Simulation summary

- gaseous BMe2I⁺, doublet, cation of: iododimethylborane: ωB97X-D3(BJ) E_ZPE 2.084 eV
- gaseous EtCOMe⁺, doublet, cation of: 2-butanone: ωB97X-D3(BJ) E_ZPE 3.029 eV
- gaseous Si(NH2)(NMe2)2⁺, singlet, cation of: amidobis(dimethylamido)silicon: ωB97X-D3(BJ) E_ZPE 5.339 eV
- gaseous CH2ClI⁻, doublet, in loosely held pieces, anion of: chloroiodomethane: ωB97X-D3(BJ) E_ZPE 0.636 eV, lowest harmonic vibrational frequency 34 1/cm, maximum harmonic vibrational wavenumber 3320 1/cm
- gaseous Zr(MeCp)Me, name: methyl(methylcyclopentadienyl)zirconium: ωB97X-D3(BJ) E_ZPE 3.942 eV
- gaseous Mg(iPr-amd)⁺, singlet, cation of: (N,N'-diisopropylacetamidinato)magnesium: ωB97X-D3(BJ) E_ZPE 6.719 eV
- gaseous TaCl4(NEt2), name: tetrachloro(diethylamido)tantalum: ωB97X-D3(BJ) E_ZPE 3.968 eV
- gaseous ZnCl2(NHMe2)⁺, doublet, in loosely held pieces, cation of: dichloro(dimethylamine)zinc: ωB97X-D3(BJ) E_ZPE 2.551 eV
- gaseous ReF3⁺, quartet, cation of: rhenium trifluoride: ωB97X-D3(BJ) E_ZPE 0.183 eV
- gaseous SiMeI3, name: triiodo(methyl)silane: ωB97X-D3(BJ) E_ZPE 1.108 eV, lowest harmonic vibrational frequency 73 1/cm, maximum harmonic vibrational wavenumber 3163 1/cm
- gaseous GaH2(OiPr)⁻, doublet, anion of: dihydrido(isopropoxo)gallium: ωB97X-D3(BJ) E_ZPE 2.974 eV
- gaseous LuMe2, name: dimethyllutetium: ωB97X-D3(BJ) E_ZPE 1.798 eV
- gaseous MgMe(OH)⁻, doublet, anion of: hydroxo(methyl)magnesium: ωB97X-D3(BJ) E_ZPE 1.246 eV, lowest harmonic vibrational frequency 46 1/cm, maximum harmonic vibrational wavenumber 3940 1/cm
- gaseous In(SH)3⁺, doublet, cation of: tris(sulfanyl)indium: ωB97X-D3(BJ) E_ZPE 0.774 eV, lowest harmonic vibrational frequency 61 1/cm, maximum harmonic vibrational wavenumber 2728 1/cm
- gaseous SiMe2(NCO)⁺, singlet, cation of: (isocyanato)dimethylsilicon: ωB97X-D3(BJ) E_ZPE 2.392 eV
- gaseous Ir(hfac)(CO)2⁺, doublet, cation of: dicarbonyl(hexafluoroacetylacetonato)iridium: ωB97X-D3(BJ) E_ZPE 2.351 eV
- gaseous RhOF2⁺, singlet, cation of: difluorooxorhodium: ωB97X-D3(BJ) (remark: a ground state's spin is unsure) E_ZPE 0.199 eV
- gaseous GeHFCl2⁺, doublet, cation of: dichlorofluorogermane: ωB97X-D3(BJ) E_ZPE 0.354 eV, lowest harmonic vibrational frequency 152 1/cm, maximum harmonic vibrational wavenumber 2310 1/cm
- gaseous ReI3, name: rhenium triiodide: ωB97X-D3(BJ) E_ZPE 0.049 eV
- gaseous Si(NMe2)3(OiPr), name: tris(dimethylamino)(isopropoxy)silane: ωB97X-D3(BJ) E_ZPE 9.552 eV
- gaseous ZrCl4(NHMe2)⁻, doublet, anion of: tetrachloro(dimethylamine)zirconium: ωB97X-D3(BJ) E_ZPE 2.726 eV
- gaseous SnF4(NHMe2)⁻, doublet, anion of: (dimethylamine)tetrafluorotin: ωB97X-D3(BJ) E_ZPE 2.806 eV
- gaseous Zr(NMe2)(OH)2⁺, singlet, cation of: (dimethylamido)dihydroxozirconium: ωB97X-D3(BJ) E_ZPE 2.955 eV
- gaseous GeH2(NHMe2)⁺, doublet, cation of: (dimethylamine)dihydridogermanium: ωB97X-D3(BJ) E_ZPE 3.037 eV